* Y4C7 (P21/c), P on C's site, site 4e at 0.21 0.12 0.95: HSE06 hybrid DFT donor level (0/+1) above E_v 1.17 eV, donor ionization energy (0/+1) 0.01 eV
* Cu2HgGeSe2S2 (C2), La on Hg's site: HSE06 hybrid DFT donor level (0/+1) above E_v 0.76 eV, donor ionization energy (0/+1) 0.00 eV
* ordered Mg0.25Zn0.75O (Cm, monoclinic), fluorine-on-oxygen substitution, Wyck. 2a, frac. coords. 0.56 0 0.22: r2SCAN with HSE06 band edges donor level (0/+1) above E_v 3.02 eV, donor ionization energy (0/+1) 0.05 eV
* CuAlTe2 (I-42d), F on Te's site: r2SCAN+rVV10 with HSE06 band edges transition level (−1/+1) above E_v 1.10 eV, transition level (−1/+1) below E_c 1.16 eV, double acceptor level (−2/−1) above E_v 1.91 eV, double acceptor level (−2/−1) below E_c 0.35 eV, triple acceptor level (−3/−2) above E_v 2.12 eV, triple acceptor level (−3/−2) below E_c 0.15 eV
* rutile HfO2, fluorine-on-oxygen substitution: DD-RSH-CAM (remark: further charges may be stable) transition level (−1/+1) above E_v 6.20 eV, transition level (−1/+1) below E_c 0.67 eV
* LiNbO3-type SnZnO3, aluminum-on-zinc substitution: HSE06 hybrid DFT donor level (0/+1) above E_v 3.13 eV, donor ionization energy (0/+1) 0.01 eV
* Cd2SnSiAs4 (I-4), P on Si's site: r2SCAN+rVV10 with HSE06 band edges donor level (0/+1) above E_v 0.91 eV, donor ionization energy (0/+1) 0.00 eV
* ordered W0.5Mo0.5S2 (Cmm2, orthorhombic), vacant sulfur site, reduced coordinates (0, 0.12, 0.33), position 4e: r2SCAN+rVV10 with HSE06 band edges acceptor ionization energy (−1/0) 0.91 eV, acceptor level (−1/0) below E_c 0.63 eV
* Ga5As3Se3 (Pmm2), N on Se's site, site 2h at 0.5 0.35 0.28: HSE06 hybrid DFT (remark: further charges may be stable) donor level (0/+1) above E_v 0.30 eV, donor ionization energy (0/+1) 1.17 eV, acceptor ionization energy (−1/0) 0.39 eV, acceptor level (−1/0) below E_c 1.08 eV
* 24R-SiC (R3m, rhombohedral), phosphorus-on-carbon substitution, Wyck. 3a, frac. coords. 0 0 0.11: r2SCAN with HSE06 band edges donor level (0/+1) above E_v 2.54 eV, donor ionization energy (0/+1) 0.06 eV [lab value: SiC (4H, P63mc): defect level below the conduction band = 60 meV (for P, donor, hexagonal site); SiC (6H, P63mc): defect level below the conduction band = 110 meV (for P, donor, quasicubic (k1, k2) sites unresolved, P-implanted and annealed layer, electrical measurements)]
* InLa3O6 (Cmc21, orthorhombic), nitrogen-on-oxygen substitution, Wyck. 4a, frac. coords. 0 0.47 0.73: r2SCAN with HSE06 band edges (remark: further charges may be stable) triple donor level (+2/+3) above E_v 1.12 eV, triple donor level (+2/+3) below E_c 3.16 eV, double donor level (+1/+2) above E_v 1.55 eV, double donor level (+1/+2) below E_c 2.73 eV, donor level (0/+1) above E_v 1.78 eV, donor ionization energy (0/+1) 2.50 eV
* Zr3Ca2O8 (C2/m, monoclinic), lithium-on-calcium substitution: HSE06 hybrid DFT (remark: further charges may be stable) donor level (0/+1) above E_v 0.30 eV, donor ionization energy (0/+1) 5.09 eV, acceptor ionization energy (−1/0) 0.88 eV, acceptor level (−1/0) below E_c 4.51 eV